DFT results

| Formula | Space group | Functional | Remark | ΔEf [eV atom⁻¹] |
|---|---|---|---|---|
| CGaMoRe | P-3m1 | HSE06 | - | 0.12 |
| N2Pb2Sr | P-3m1 | LDA | doubtful: it includes the strain energy of another functional's geometry | -0.35 |